Simulation summary

compound  space group  method  result
NiPt₂ intermetallic  I4/mmm, tetragonal  r2SCAN  magnetic moment on the nickel atom 1.08 Bohr magnetons; magnetic moment on the platinum atom 0.34 Bohr magnetons
NaZr₂TiF₁₁ (sodium zirconium titanium fluoride)  C2/m, monoclinic  r2SCAN+U  magnetic moment on the titanium atom 1.38 Bohr magnetons
Sr6YMn(BO3)6  P-1  r2SCAN+U  magnetic moment on the manganese atom 3.39 Bohr magnetons
Ni₆IrZn intermetallic  P4/mmm, tetragonal  r2SCAN  magnetic moment on the iridium atom 0.84 Bohr magnetons; magnetic moment on the zinc atom -0.03 Bohr magnetons
Na₃ScU₂S₆ (sodium scandium uranium sulfide)  C2/m, monoclinic  r2SCAN  magnetic moment on the scandium atom 0.15 Bohr magnetons; magnetic moment on the uranium atom 2.50 Bohr magnetons
LiSr₃RhO₆ (lithium strontium rhodium oxide)  R3̄c, rhombohedral  r2SCAN  magnetic moment on the rhodium atom 0.92 Bohr magnetons
Cu₃S₂ (copper sulfide)  P4̄2₁m, tetragonal  r2SCAN  magnetic moment on the sulfur atom 0.10 Bohr magnetons
NiIrO4  I41md  r2SCAN+U  magnetic moment on the nickel atom 1.37 Bohr magnetons; magnetic moment on the iridium atom -0.15 Bohr magnetons